We ran r2SCAN on Dy3Ni6Si2 (Im-3m) and found that its density is 9.04 g/cm³, its energy above competing phases is -13 meV/atom and its states at Fermi level is 0.26 per eV per atom.

When CaBe$_{15}$S$_{16}$ (I$\bar{4}$3m, #217) is calculated with r2SCAN, the density is 2.34 g/cm³ and the energy above competing phases is 81 meV/atom.

We ran optB86b-vdW on TlGaF$_6$ (R$\bar{3}$, #148) and found that its density is 6.06 g/cm³ and its energy above competing phases is 10 meV/atom.

When ZrCoGa (P$\bar{6}$2m, #189) is calculated with r2SCAN, the density is 7.86 g/cm³, the energy above competing phases is 5 meV/atom, the cohesive energy is 4.94 eV/atom and the states at Fermi level is 0.60 per eV per atom.

We ran r2SCAN on Pb2MgWO6 (Pnma) and found that its density is 9.14 g/cm³, its energy above competing phases is -4 meV/atom and its cohesive energy is 5.34 eV/atom. When Pb2MgWO6 (C2221) is measured, the density is 9190 kg/m³.

When Ca$_4$AsCl$_5$ (C2/m, #12) is calculated with r²SCAN+rVV10, the density is 2.50 g/cm³, the energy above competing phases is 21 meV/atom and the cohesive energy is 4.32 eV/atom.

When Ce2MoN3 (Immm) is calculated with r²SCAN+rVV10, the density is 8.20 g/cm³, the energy above competing phases is 39 meV/atom, the cohesive energy is 6.27 eV/atom and the states at Fermi level is 0.66 per eV per atom.

When ScNiC$_2$ (P4/nmm, #129) is calculated with r2SCAN, the density is 5.22 g/cm³, the energy above competing phases is 19 meV/atom, the cohesive energy is 6.35 eV/atom and the states at Fermi level is 0.42 per eV per atom.